Calculated properties

Compound; Symmetry; System; Method; Remark; Surface energy γ [J/m^2]
La3Ni4Ga2; C2/m; (010) face, 4.2 Å film; r2SCAN meta-GGA; -; 1.14
AgSn4Sb5; I4/mmm; (110) face, 12.0 Å film; DFT-LDA; doubtful: it includes the strain energy of another functional's geometry; 0.42
SrAl; R-3m; (11-20) surface, 8.9 Å film; PET-OMAD-S (machine-learned potential); -; 0.66
MnFe3PtNi3; P4mm; (110) face, 9.2 Å film; WC; doubtful: it includes the strain energy of another functional's geometry; 2.55
Ca5Pd4Ag; P4/mmm; (110) face, 9.9 Å film; r2SCAN meta-GGA; -; 0.75
Ti2NiAl; I4/mmm; (100) face, 10.3 Å film; DFT (PBEsol); -; 1.97
BaPd2Ge; P6_3/mmc; (11-20) face, 10.9 Å film; DFT (PBEsol); -; 0.94
ZrNb2C2; Immm; (100) face, 8.1 Å film; BEEF-vdW; doubtful: it includes the strain energy of another functional's geometry; 3.15
K2PtSb2; Cmcm; (100) surface, 6.9 Å film; PET-OMat-S (machine-learned potential); -; 0.10
Pb4CdTe5; C2/m; (100) surface, 7.7 Å film; HSE06 hybrid DFT; -; 0.36
SrSn2As2; R-3m; (11-20) face, 8.4 Å film; r2SCAN+SOC; doubtful: it includes the strain energy of another functional's geometry; 0.56
CaPdAgSi2; I-4m2; (100) face, 10.5 Å film; PET-OMAD-S (machine-learned potential); -; 1.14
lanthanum yttriate; R-3; (0001) face, 10.2 Å film; DFT (PBEsol); -; 1.00
AgCu3Au4Sn4; C2/m; (010) face, 13.1 Å film; r2SCAN meta-GGA; -; 0.78
Fe5PtPd3Ni; P4mm; (110) face, 7.5 Å film; EAM (force field); -; 1.89
LaCoGe3; I4mm; (100) face, 6.5 Å film; r2SCAN+rVV10; -; 1.28
Mn3Fe4; I4/mmm; (001) face, 9.8 Å film; r2SCAN meta-GGA; -; 0.89
CaCo2B2N; I4/mmm; (100) surface, 3.4 Å film; PBEsol+SOC; doubtful: it includes the strain energy of another functional's geometry; 2.26
TaCu2; P6/mmm; (11-20) face, 6.3 Å film; vdW-DF3-opt1; doubtful: it includes the strain energy of another functional's geometry; 2.53
calcium dioxide; Immm; (001) face, 11.4 Å film; HSE06 hybrid DFT; -; 0.73
potassium bismuth disulfide; P-3m1; (10-10) face, 10.5 Å film; DFT (PBEsol); -; 0.34
V2WSi6; C222; (001) face, 12.7 Å film; r2SCAN meta-GGA; -; 2.11
Ga2STe2; Imm2; (100) face, 10.3 Å film; r2SCAN+SOC; doubtful: it includes the strain energy of another functional's geometry; 0.35
Y2Cu2Ga; C2/c; (010) face, 8.1 Å film; DFT-LDA; doubtful: it includes the strain energy of another functional's geometry; 1.69